Compound; System; Theory; Remark; Result
β-Si3N4; Y atom occupying a Si lattice site, charge 0, spin 1/2, about Cs symmetry, nucleus: Si with 4 N at 1.71 to 1.75 Å, 1.73 Å from the atom with the most spin; HSE06; the isotropic part lacks core polarization; "²⁹Si HFC A_xx (principal value of smallest magnitude) 25.8 MHz; ²⁹Si A-tensor principal component of second-largest magnitude 26.6 MHz; ²⁹Si HF tensor principal value A_ii (largest in magnitude) 26.6 MHz"
HfO2, tetragonal, S.G. P42/nmc, cation sites 3.12% Gd and 3.12% Nb; stress-free, one quasi-random Hf30GdNbO64 cell; r²SCAN; not checked against measurements; ⟨ε_∞⟩ 4.76
bare GaN (10-10) substrate; "surface Ga atom (bonded to 3 N, and to S of the adsorbate; 0.1 Å above the adsorbate-free surface's top heavy atom) beside reacted EtSH (split into C2H5S (on Ga) and H (on N)), coverage 1.01 per nm²"; PBEsol ΔSCF on r²SCAN+rVV10 geometries; "its lab check passed, but had no case like this; its calibration, in a metal, may not carry over; other products may be lower"; Ga 2p3/2 binding energy (referenced to the vacuum level of the adsorbate-free surface, calibrated to one measured line) 1121.74 eV
aqueous conversion of [Ta(H3SiO4)2(OH)3(H2O)] (distorted octahedral, singlet, ligand bound by 2 O, protonated at O ×6) to [Ta(H3SiO4)2(OH)3] (trigonal bipyramidal, singlet, ligand bound by 2 O, protonated at O ×6); "balanced by liquid water; ligand, in any protonation state: silicate"; LC-ωPBE-D3(BJ)/SMD//B3LYP-D4 with no outer waters; not checked against measurements; standard free energy change ΔG° at 25 °C 18.6 kJ mol⁻¹
hydroxylated monoclinic ZrO2(-111), with 4.5 bridging OH per nm²; "H2 adsorbed on a full inhibitor layer of aniline (bound by aniline + OH* → C6H6N* + H2O; 2.3 per nm²), 1.33 nm² cell, gas at 10 Pa"; transition-state theory on optB88-vdW//r²SCAN+rVV10; r2SCAN+rVV10 missed its lab check on layers' densities and losses; log10(equilibrium coverage) of the molecularly adsorbed species at 250 °C, as a fraction of sites and with reactions neglected -7.6
amorphous SiO2 film surface with an areal OH density of 4.1/nm²; "reaction [C2H3O2]* + Ru(EtCp)(dmpd) → dmpd* + [C2H3O2]Ru(EtCp)* (Ru(EtCp)(dmpd) = (2,4-dimethylpentadienyl)(ethylcyclopentadienyl)ruthenium) at a full inhibitor layer of acetic acid (bound by AcOH + OH* → C2H3O2* + H2O; 3.4 per nm²), 1.45 nm² cell"; ωB97M-V//r²SCAN+rVV10; "not checked against measurements; a higher saddle may lie on the way; from a constrained structure, not a true saddle; one patch of a glass that a learned potential made; the slab has a lower form"; ΔE‡ relative to the separated reactants 2.15 eV
H-covered Si(001)-2×1, strained by +1.5% in its plane; "reaction SiH4(g) + H* → SiH3* + H2(g) (exchange with a surface group; the molecule's Si atom gives one of its own H atoms to the leaving group, and takes the surface's) at a surface Si atom, 2.44 nm² cell"; ωB97M-V//r²SCAN+rVV10 with a CCSD(T) cluster correction; not checked against measurements; "transition-state energy relative to the adsorbed state 2.64 eV; ΔE_TS with reactants at infinite separation as reference 2.37 eV; ΔE‡_rev (adsorbed products) 2.54 eV; overall reaction barrier, maximum energy rise from any state to a subsequent state, including product desorption 2.64 eV"
dimerized Ge(100)-(2×1) slab with one Ge–OH and one Ge–H bond per dimer (all Ge–OH on the same side of the row); "band of the bend of OH bonded to Ge (the higher in wavenumber of 2 such; one mode per cell) at the reacting site after the step O-H* + HfCl4 → O-HfCl3* + HCl, 1.3 nm² cell"; rev-vdW-DF2; the product may have lower forms; wave number (harmonic) 990 1/cm